[PBEsol] TiTaCo2Al4 [P4mm]: density of states within about 0.4 eV of the Fermi level = 0.700 states/eV per atom
[r2SCAN] ordered Ge₀.₇₅Sn₀.₂₅Pb [Cm]: energy of formation = 0.20 eV per atom
[r2SCAN+rVV10] CsCuF₃ [P4/mbm], (100) facet, 12.9 Å thick: surface energy = 0.43 J/m²
[HSE06] Ag₂AuGaF₆ [C2/m], (010) facet, 4.3 Å thick: calculated band gap = 3.48 eV
[r2SCAN] RbFeMo₂O₈ [P3̄] (remark: not the ground state): net moment = 0.42 μB per atom
[r2SCAN] TaPt₂Ni [Pmmn], (100) facet, 11.0 Å thick: density of states within about 0.2 eV of the Fermi level = 0.474 states/eV per atom
[BEEF-vdW] Mn₂CoAl [F4̄3m], substitutional Hg impurity at the Al site (Hg_{Al}), sublattice concentration 1/8 (remark: doubtful: the moment doesn't fit the electron count, so bands are partly filled on this k-mesh): net spin moment of the cell = 59.46 μB, largest spin moment on one atom = 3.286 μB
[PBEsol] NaMoF₆ [Fm3̄m], (001) facet, 8.4 Å thick: density of states within about 0.2 eV of the Fermi level = 0.923 states/eV per atom, spin polarisation near the Fermi level = 99.95 %, largest spin moment on one atom = 0.568 μB